First-principles data

Task: estimate the ωB97X-D3(BJ) result for gaseous Si(NMe2)(OMe) (name: (dimethylamido)(methoxo)silicon).
Answer: zero-point energy correction 3.440 eV

Q: What does ωB97X-D3(BJ) give for gaseous Mg(NMe2)(OH) (name: (dimethylamido)(hydroxo)magnesium)?
A: The zero-point energy correction is 2.539 eV.

Q: What does ωB97X-D3(BJ) give for gaseous SbH⁺ (doublet, cation of: antimony monohydride)?
A: The zero-point energy correction is 0.127 eV and the harm. freq. is 2054 1/cm.

Task: estimate the ωB97X-D3(BJ) result for gaseous CF3OCHF2⁻ (doublet, in loosely held pieces, anion of: difluoromethyl trifluoromethyl ether).
Answer: zero-point energy correction 0.973 eV